compound, space group, system, method, remark, result
trigonal Ac2SeTeF2, P-3m1, -, SevenNet-l3i5 (machine-learned potential), -, elastic constant C44 23.90 GPa; Hill-averaged Poisson ratio 0.287; longitudinal wave velocity of the polycrystalline aggregate 3.412 km/s; transverse elastic wave velocity in the polycrystal 1.864 km/s; Debye characteristic temperature from elastic data 211.1 K
triclinic C12H10Cl2HgN2O4, P-1, at 1.5 gigapascals, rVV10, doubtful, CBM effective mass 3.42 m₀
orthorhombic TiSiO4, Pmmm, -3% biaxial (001) strain at constant perpendicular cell length, DFT-PBEsol, -, average nearest-neighbor distance 1.796 Å; min. Ti–1NN distance 1.851 Å; longest center-to-vertex distance in the Ti coordination polyhedron 1.926 Å
cubic HfCu4Zn, F-43m, -, PET-OMat-S (machine-learned potential), -, mean atomic volume 13.7 Å^3/atom
orthorhombic W3Mo5, Imm2, -, hybrid DFT (HSE06), -, density of states N(E) averaged over approximately EF ± 0.2 eV 0.403 states/eV per atom
Y2Fe8SiGe, Immm, -, DFT (r2SCAN), -, density of states N(E) averaged over approximately EF ± 0.4 eV 0.648 states/eV per atom; spin polarisation near the Fermi level -22.85 %; maximum atom-resolved spin moment 2.439 μB
cubic CoSe, Fm-3m, -, MACE-MPA-0 (machine-learned potential), -, highest zone-center phonon frequency of the computed cell 119.0 cm⁻¹
monoclinic CaAu2GeS2Se2, C2, ε_biax = +2.4% in the (100) plane, HSE06+D3, -, a-axis lattice constant 10.61 Å; b lattice parameter 7.254 Å; c-axis lattice parameter 6.598 Å; mass density 5.936 g/cc; average nearest-neighbor distance 2.383 Å; min. Au–1NN distance 2.325 Å
orthorhombic Nb2Pd2GeSi, Pmc21, -, PET-OMat-S (machine-learned potential), without LO-TO splitting, maximum zone-center phonon frequency (no LO-TO splitting) 372 cm⁻¹
tetragonal K3InF6, I4/m, -, DFT (r2SCAN), -, formation energy per atom -2.98 eV per atom
Ge3AsO4F3, P1, -, DFT-PBEsol, doubtful, CBM effective mass 1.43 m₀
orthorhombic RhPb2, Fddd, lattice parameters set to RhIn2 values, DFT (r2SCAN), -, average nearest-neighbor distance 2.743 Å; average distance from the Pb site to its 4 nearest neighbors 2.805 Å